Computed values

| crystal | symmetry | case | theory | remark | result |
|---|---|---|---|---|---|
| I-covered Si(111) at 5.2 I atoms/nm², starting from the clean (2×2) reconstruction with adatoms and rest atoms | - | reaction HI(g) → I(surface) + 1/2 H2(g), 1.53 nm² supercell | rev-vdW-DF2//r²SCAN+rVV10 | r2SCAN+rVV10 missed its lab check on metals; a rebuilt layer, which a real surface needn't reach | cumulative average reaction energy up to this coverage, starting from zero -1.81 eV |
| α-PbO2-type TiO2 with 1 Dy for Ti and 1 F for O in 16 formula units | - | lowest arrangement found, stress-free | GGA-PBEsol | the same calculation in r2SCAN+rVV10 missed its lab check; the rutile cell can't hold a distortion that may lower it; these methods wrongly put other TiO2 phases below rutile; the α-PbO2-type cell's phonons weren't tested | total energy referenced to the rutile polymorph -34.8 meV per formula unit |
| tetragonal SrTiO3 | I4/mcm | Ni on Ti's site, charge -1, spin 1/2, about C1 symmetry, nucleus: O with 1 Ti at 1.84 Å, 1 Ni at 2.05 Å and 4 Sr at 2.66 to 2.76 Å, 2.05 Å from the atom with the most spin, mean of 2 alike | HSE | some of the distortion may be the host's own | isotropic hyperfine parameter a for ¹⁷O -64.6 MHz; electron–nuclear dipolar coupling constant T for ¹⁷O (A∥ = A_iso + 2T) -11.5 MHz; ¹⁷O quadrupolar coupling constant CQ -1.52 MHz; EFG asymmetry parameter η 0.07; N↑ − N↓ in the atom's Voronoi cell 0.066 electrons; s-orbital spin population in the atom's PAW sphere 0.008 electrons |
| vapor-phase conversion of RuH3Cl and SiH4 into RuH4 and SiH3Cl by exchange of ligands | - | - | ωB97X-D3(BJ) | - | length of the silicon–hydrogen bond that reacts in the second reactant 1.48 Å; MBO(Si–H) for the reacting bond in the second reactant 0.96; Si Hirshfeld charge (reactant 2) 0.29 e |
| tetragonal (P42/nmc) phase of ZrO2 doped with Ho on 6.25% of cation sites, with 1.56% of the O sites vacant for charge compensation | - | fully relaxed Zr30Ho2O63 supercell, one special quasi-random structure | GGA-PBEsol | not checked against measurements | pseudocubic lattice parameter, shortest axis 5.084 Å; length of the middle pseudocubic axis 5.091 Å; largest pseudocubic lattice parameter 5.159 Å |
| Si3N4 on polar-face Al0.25Ga0.75N | - | N atom (bonded to 2 Si at 1.72 to 1.77 Å and 1 Ga at 1.96 Å; 0.0 Å from the defect's centre; 1.3 Å into the amorphous Si3N4 from the interface at the metal face (0001) of Al0.25Ga0.75N) at an N dangling bond (backed by two Si and one Ga) (charge -1; 1.3 Å into the amorphous Si3N4 from the interface at the metal face (0001) of Al0.25Ga0.75N) in a stack | HSE | one small model of the interface | nitrogen partial atomic charge (IAO scheme, ground state) -1.02 e |
| monoclinic HfO2 | - | complex formed by a lanthanum-for-hafnium substitution and the hydrogen interstitial, charge 0, atom: O with 1 H at 0.98 Å, 2 Hf at 2.18 to 2.20 Å, 1 La at 2.50 Å and 1 O at 2.57 Å, 1.0 Å from the defect | HSE06 ΔSCF on r²SCAN geometries | such values missed their lab check | O 1s binding energy shift with respect to the corresponding site in the pristine bulk 2.01 eV; O 1s core-level binding energy shift relative to the average over O sites in the perfect crystal 1.75 eV |
| aqueous [Ni(C2H3O2)3(H2O)3]⁻ | - | octahedral, triplet, ligand bound by 3 carboxyl O; ligand, in any protonation state: acetate | B3LYP-D4/C-PCM with no outer waters | - | Ni–O coordination distance for the bound carboxyl group 2.074 Å; shortest nickel–water bond length 2.112 Å; longest Ni–OH2 bond length 2.117 Å |
| single H atom on free-standing monolayer 1H-WS2 with two S vacancies, one per face, as close together as possible | - | - | r²SCAN+rVV10 | only between two bound sites, not for getting free; leaving the opening costs more | ZPE correction to the sheet-crossing activation energy from the adsorbed state 0.04 eV |
| 4H-SiC | - | complex formed by a beryllium-for-silicon substitution and a vanadium-for-silicon substitution, 4H polytype, charge -2, spin 1/2, on the hexagonal site of Si and the quasi-cubic site of Si, about Cs symmetry, nucleus: Si with 4 C at 1.87 to 1.91 Å, 3.21 Å from the atom with the most spin, mean of 2 alike | HSE | - | N↑ − N↓ in the atom's Voronoi cell 0.008 electrons; s-orbital spin population in the atom's PAW sphere 0.003 electrons; spin-up minus spin-down p occupation in the atom's PAW sphere 0.004 electrons |
| Al2MgO4 | Fd-3m | spinel lattice, [11-2] shear in the (111) plane, with all other stresses relaxed | r²SCAN | not checked against measurements; in r2SCAN an instability sets in before the peak | engineering shear strain at peak shear stress 49 % |
| Bi3SbTe6 | R-3m | molybdenum interstitial, ordered alloy | r²SCAN+rVV10 | - | distance between Mo and its nearest neighbor Te in the +3 charge state 2.84 Å |
| the reaction Ti(CH3)Cl3* → Ti(CH3)Cl2* + Cl* on Si-terminated C54-TiSi2(111) precovered with 5.9 I per nm² | - | 1.36 nm² cell | rev-vdW-DF2 | this method missed its lab check on clean surfaces' barriers; the layer has a lower arrangement that the search missed; any barrier to entering the layer is left out | transition-state energy relative to the gas-phase reactant -0.08 eV |
| ZrSiO4 | I41/amd | Al on Si's site next to interstitial H, charge +1, spin 1/2, about C1 symmetry, nucleus: Zr with 8 O at 2.06 to 2.32 Å, 2.23 Å from the atom with the most spin | HSE | the isotropic part is numerically unsure by about 3 MHz; the isotropic part lacks core polarization | smallest-magnitude principal value of the ⁹¹Zr hyperfine tensor 7.35 MHz; ⁹¹Zr principal hyperfine coupling constant of intermediate magnitude 7.75 MHz; largest-magnitude principal value of the ⁹¹Zr hyperfine tensor 9.18 MHz |
| single-layer GaSe-structured InTe atop a polar single layer of α-In2Se3-structured Ga2Se3 | - | √3×√3 on 2×2 cells, rotated by 30°, the polar layer strained to fit, the polar layer's dipole towards GaSe-type InTe, which lies on its fourfold side | HSE06 on r²SCAN+rVV10 geometries | not checked against measurements | theoretical energy gap 1.5 eV |
| amorphous Ga-Zn oxide (Ga:Zn = 1:2) | - | O atom (bonded to 2 Ga and 2 Zn; 3.57 Å from the defect) at an O vacancy with one H 2.6 Å away (charge -1; as H on metal; the missing O was bonded to 4 Zn; the metals nearest to the vacant site are Zn at 1.5 Å, Zn at 1.6 Å, Zn at 1.8 Å, Zn at 2.1 Å and Zn at 3.5 Å) | r²SCAN | not checked against measurements; a learned potential made the glass; metals trap two of the electrons, and in HSE06 such forms are almost never as stable as charge +1; without the cell's charged background, about 0.2 eV higher per unit of positive charge; with the core hole its sign may differ | O 1s binding energy shift in the initial-state approximation, relative to the O mean in the pristine film 0.06 eV; initial-state O 1s core-level shift (CLS) from the same atom's binding energy in the pristine structure -0.14 eV |
| monoclinic ZrO2 | P21/c | complex formed by an yttrium-for-zirconium substitution and an yttrium-for-zirconium substitution, charge -1, spin 1/2, about C1 symmetry, nucleus: Y with 7 O at 2.18 to 2.32 Å, part of the defect, 2.27 Å from the atom with the most spin | HSE | this charge is never the stable one; the isotropic part lacks core polarization | smallest-magnitude principal value of the ⁸⁹Y hyperfine tensor 4.37 MHz; ⁸⁹Y principal hyperfine coupling constant (intermediate in magnitude) 4.81 MHz; ⁸⁹Y HFC principal value (largest in magnitude) 5.23 MHz |
| wurtzite AlN | P63mc | C on N's site next to a vacancy of Al, net spin 0 μB at charge 0 and 1 μB at charge -1, in a metastable form at charge 0 | HISS | one charge is never the lowest (negative U); the same atoms are lower as another defect; a lower electronic state was found; such values missed their lab check | ΔE_rel at q = 0, initial geometry q = -1 0.48 eV; Huang–Rhys factor in charge state 0, starting from the geometry of charge state -1 8.0; ħΩ (charge 0, 0/-1 configuration coordinate) 45 meV; ΔE_rel at q = -1, initial geometry q = 0 0.66 eV; Huang–Rhys factor in charge state -1, starting from the geometry of charge state 0 9.4; ħΩ (charge -1, 0/-1 configuration coordinate) 61 meV |
| an As vacancy with added 2 H near the interface of Al2O3 on Ga-terminated GaAs(001) | - | 1.7 Å into the GaAs from interface 1, the upper cation-terminated (001) face of GaAs against Al2O3 | HSE | one site in one model; the defect moves or rebonds away from this site; includes a wider rearrangement of the stack; a lower state of another sort isn't counted; not checked against measurements | binding energy (positive if bound) relative to 2 separate atoms of interstitial H 8.1 Å into the GaAs (Fermi level at the VBM of GaAs) 2.23 eV; binding energy (positive if bound) relative to 2 separate atoms of interstitial H 8.1 Å into the GaAs (Fermi level at mid-gap of GaAs) 3.97 eV |
| *PF3 → *PF2 + *F on the Co/Si-terminated CoSi2(110) facet | - | - | rev-vdW-DF2 | this method missed its lab check | transition-state energy relative to the adsorbed reactant 0.87 eV; transition-state energy relative to the gas-phase reactant -0.58 eV |
| gas-phase abstraction reaction of Cl atoms with Ti(CH3)Cl3 to give Ti(CH2)Cl3 and HCl | - | - | transition-state theory with Eckart tunneling on ωB97M-V//ωB97X-D3(BJ) | not checked against measurements | log10 of the ratio of reaction rate to collision rate at 100 °C in the high-pressure limit -2.8; log10 of the ratio of reaction rate to collision rate at 200 °C in the high-pressure limit -2.8; log10 of the ratio of reaction rate to collision rate at 300 °C in the high-pressure limit -2.7; log10 of the ratio of reaction rate to collision rate at 400 °C in the high-pressure limit -2.7 |
| clean Cu2O(111) | - | C atom (bonded to 3 H and N; one of 6 alike) of intact adsorbed HfCp(NMe2)3, adsorption density 0.81 nm⁻² | PBEsol ΔSCF on r²SCAN+rVV10 geometries | its lab check passed, but had no case like this; another termination may be more stable; the surface is metastable, as it has a lower form; partly dissociated, with a bond stretched by over 18% | C 1s BE (vs. E_vac of the adsorbate-free surface, one-point calibration to experiment) 290.18 eV |
| V_O–H pair near the Al2O3/Al0.25Ga0.75N(0001) heterointerface | - | depth 0.8 Å in a-Al2O3 from interface 1 with the Ga face (0001) of Al0.25Ga0.75N | HSE | one site in one model; the passivant doesn't stay bonded at the defect; a nearby site is lower; a lower state of another sort isn't counted; this method missed its lab check | +3/+1 CTL relative to the Al0.25Ga0.75N VBM 1.41 eV |
| HfO2 on InGaZn4O7 (both amorphous) | - | O atom (bonded to 3 Zn at 1.91 to 2.21 Å and 1 In at 2.17 Å; 3.7 Å from the defect's centre; 2.8 Å into the amorphous InGaZn4O7 from the interface) at an O vacancy with added 2 H (charge +2; 1.4 Å into the amorphous InGaZn4O7 from the interface) in a stack | PBEsol ΔSCF on HSE06 geometries | atoms' shifts narrowly missed their lab check; one small model of the interface; includes a wider rearrangement of the stack; atoms move off their sites | O 1s BE shift vs. the same atom without the defect 0.20 eV; initial-state contribution to the O 1s core-level shift relative to the same atom without the defect 0.22 eV; O 1s ΔBE, final-state part (with defect minus without, same atom) -0.02 eV |
| HI* → H* + I* on CH2CHCH2-precovered Ru(0001) (2.9 CH2CHCH2/nm²) | - | supercell area of 1.02 nm² | optB88-vdW//rev-vdW-DF2 | the same calculation in rev-vdW-DF2 missed its lab check on clean surfaces' barriers | transition-state energy relative to the adsorbed reactant 0.05 eV; ETS − E(separately adsorbed products) 2.35 eV |
| a-In-Zn-O (cation ratio In:Zn = 5:1) | - | O atom (bonded to 3 In; 2.74 Å from the defect) at interstitial H (charge -1; as H on metal; nearest metals In at 1.8 Å, In at 2.1 Å, In at 2.8 Å, In at 3.1 Å and In at 3.2 Å) | LAK on r²SCAN geometries | such values missed their lab check; a learned potential made the glass; usually not the lowest form at this charge | ¹⁷O quadrupolar coupling constant C_Q 5.39 MHz |
| interstitial In near the interface of amorphous SiO2 on amorphous InGaZnO4 (model 2) | - | 0.6 Å into the amorphous SiO2 from interface 1, bonded to 6 O at charge +3, bonded to 6 O at charge +1, Fermi level at the VBM of amorphous InGaZnO4, against tetragonal In | HSE | one site in one model; a hybrid's energy for a metal is a doubtful reference; not checked against measurements | formation energy of the +2 charge state -3.97 eV; formation energy of the +1 charge state -2.24 eV |
| alpha-Al2O3 | - | complex formed by a lanthanum-for-aluminum substitution and a zirconium-for-aluminum substitution, charge +2, spin 1/2, about C1 symmetry, nucleus: O with 4 Al at 1.85 to 1.97 Å, 2.58 Å from the atom with the most spin | r²SCAN on HSE06 geometries | in a test radical the isotropic part was over 25% off the all-electron value | isotropic hyperfine parameter a for ¹⁷O -5.01 MHz; electron–nuclear dipolar coupling constant T for ¹⁷O (A∥ = A_iso + 2T) -6.22 MHz |
| SiH3SiHSiH3* → SiH3SiH* + SiH3* on the Sc/Si-terminated ScSi(010) surface (lattice parameters c < a < b) | - | - | harmonic transition-state theory on optB88-vdW//rev-vdW-DF2 | the same calculation in rev-vdW-DF2 missed its lab check on barriers | log10(kf/s⁻¹) at 200 °C 8.4; log10(kf/s⁻¹) at 300 °C 9.1; log10(kf/s⁻¹) at 400 °C 9.5; log10 of the reverse rate constant in s⁻¹ at 300 °C, per site at unit coverages 4.1 |
| α-quartz SiO2 | P3221 | Al on Si's site next to interstitial H, net spin 0 μB at charge 0 and 1 μB at charge -1 | r²SCAN | one charge is never the lowest (negative U); one vibration describes it poorly; such values missed their lab check | Huang–Rhys factor in charge state 0, starting from the geometry of charge state -1 51; ħΩ (charge 0, 0/-1 configuration coordinate) 103 meV; ħΩ (charge -1, 0/-1 configuration coordinate) 36 meV |
| uncoated hexagonal La2O3 (0001) | - | ordered monolayer of the carboxylic acid C19H38O2 (R-COOH → RCOO* + H*, R = octadecyl, H* on a surface anion), 2.99 molecules/nm², 2 per cell | rev-vdW-DF2 | not checked against measurements; includes a rearrangement of the surface | grafting energy per molecule from the vapour onto the ungrafted surface (favourable when negative) -3.25 eV; ΔE_rxn per unit area (vs uncoated surface + gas, negative if exothermic) -9.7 eV/nm² |
| a-Ga-Zn-O (cation ratio Ga:Zn = 1:5) | - | O atom (neighbours Zn at 1.82 Å (which has 3 O), Zn at 2.00 Å (4 O), Zn at 2.06 Å (4 O), Zn at 2.16 Å (4 O); 2.46 Å from the defect) at an O vacancy (charge +2; the missing O was bonded to 4 Zn; nearest metals Zn at 2.1 Å, Zn at 2.3 Å, Zn at 2.3 Å, Zn at 2.4 Å and Zn at 2.9 Å), 1 eV broadening, energies calibrated against the measured ZnO peak | LAK with a full core hole on r²SCAN geometries | such values missed their lab check; a learned potential made the glass | O K-edge NEXAFS peak position (5th of 5) 545.2 eV |